First-principles data

At the GGA-PBEsol level, KAuTe2 (space group P4/mbm, #127) shows an E_f of -0.47 eV per atom.
According to r²SCAN-L, SnSi2Ge3 (space group I-4m2) has a hole eff. mass (directional harmonic avg.) of 0.093 m_e.
According to r²SCAN, Mo2CoB2 (space group Immm) (+0.5% biaxial strain in the (001) plane) has a cell volume per atom of 10.2 Å³/atom.
According to SG4, BaMgAu2Sn (space group F222) has a mean density of states in a window of roughly ±0.4 eV centred on EF of 0.500 states/eV per atom.
According to GGA-PBEsol, Pb3Mg2S3Se2 (space group R3m) has a cell volume per atom of 23.5 Å³/atom.
According to HSE06+D3(BJ), TeSe2 (space group C2) (-2.25% biaxial strain in the (010) plane) has a computed band gap of 1.10 eV.
According to vdW-DF-C09, W2S3Te (space group Imm2) (remark: doubtful: it includes the strain energy of another functional's geometry) has an E_f of -0.75 eV per atom.
At the mBEEF level, lead scandium niobate (space group P4/mmm, #123) shows an E_f of -2.43 eV per atom.